DFT results

r²SCAN predicts that MgHg4STe4 (Imm2) (-3% uniaxial strain along [001], other dimensions held) (remark: doubtful: the gap is so narrow that the bands may be crossed or inverted) has a calculated Eg^dir of 0.019 eV.

r²SCAN gives BaSrAg (No. 107) an E_f of -0.17 eV/atom.

PBEsol predicts that K2NaLiSe2 (No. 115) has a volume per atom of 26.3 A^3/atom.

GW (G0W0 from HSE06) predicts that NaAgCdGeSe4 (No. 82) has a calculated band gap of 2.23 eV.

HSE06+D3 gives GaSeCl (No. 11) a volume per atom of 27.9 A^3/atom.

PET-MAD-S 1.6 (machine-learned potential) gives Sn3Si4 (No. 166) a C44 of 28.70 GPa, a VRH Poisson's ratio of 0.276, a theoretical Vickers hardness (Hv, empirical model) of 4.881 GPa, a longitudinal wave speed cL in a polycrystal of 4.967 km/s, a S-wave velocity of the polycrystalline material of 2.761 km/s and a θD from elastic constants of 308.2 K.

r²SCAN predicts that NiPd3O4 (Fmmm) has a volume per atom of 11.8 A^3/atom.

r²SCAN gives BaSr3Ga4In4 (No. 6) a volume per atom of 27.3 A^3/atom.

optB88-vdW gives SnSeTe (No. 186) (remark: doubtful: it includes the strain energy of another functional's geometry) an E_f of -0.18 eV/atom.

HSE06 predicts that LiCdPTe4 (No. 82) (-2.4% uniaxial strain parallel to [110]) has a calculated band gap of 1.43 eV.

HSE06 predicts that CaCuNiGa2 (No. 119) has a density of states within about 0.2 eV of the Fermi energy of 0.379 states/eV per atom.

PBEsol gives Ba2LaTaSe6 (No. 148) a calculated band gap of 0.68 eV.